DFT results

DFT (PBE) predicts that MgSnZn2O4 [P-42m] (under uniaxial strain of -1.6% in the [001] direction) (remark: doubtful) has a hole effective mass (harmonic mean over directions) of 1.686 m0.

DFT (PBEsol) gives Ca2H3PO6 [P-62m] (under uniaxial strain of +2.4% in the [0001] direction) (remark: doubtful) a hole effective mass (harmonic mean over directions) of 1.412 m0.

r2SCAN+SOC gives MgSnSiO5 [Amm2] (+1.6% uniaxial strain along [001]) a hole effective mass (harmonic mean over directions) of 2.773 m0, a strain energy E_s of 1.865 meV atom⁻¹ and a σ (uniaxial, tension positive) of 3.338 GPa.

revPBE gives NaCaI3 [Pnma] a hole effective mass (harmonic mean over directions) of 1.143 m0.

PBE+D3(BJ) gives SnPt2S6 [P-3m1] (remark: doubtful: the gap is so narrow that the bands may be inverted) a hole effective mass (harmonic mean over directions) of 1.194 m0.

DFT (PBEsol) predicts that hexagonal La2O2S (under uniaxial strain of -1.2% in the [0001] direction) has a hole effective mass (harmonic mean over directions) of 1.653 m0, a strain energy E_s of 1.132 meV atom⁻¹ and a σ (uniaxial, tension positive) of -1.486 GPa.

DFT-LDA gives ordered GaTe0.5Se0.5 [P3m1] (remark: doubtful: the gap is so narrow that the bands may be inverted) a hole effective mass (harmonic mean over directions) of 0.096 m0.

r2SCAN meta-GGA predicts that LuAl3O6 [R3] (under uniaxial strain of -1.6% in the [1-100] direction) (remark: doubtful) has a hole effective mass (harmonic mean over directions) of 2.443 m0.